Computed values

- Hf2VPt (space group Fm-3m): HSEsol magnetic moment per atom 0.36 Bohr magnetons per atom
- L12 MnNi3 (space group Pm-3m): LDA magnetic moment per atom 1.13 Bohr magnetons per atom [observed: saturation moment per atom = 1.02 μB (atomically ordered)]
- vanadium tin platinum sulfide (V2SnPtS8) (space group P3m1): HLE17 magnetic moment per atom 0.17 Bohr magnetons per atom
- MnGa4 intermetallic (space group Im-3m), under an applied pressure of 2 GPa: rSCAN magnetic moment per atom 0.00 Bohr magnetons per atom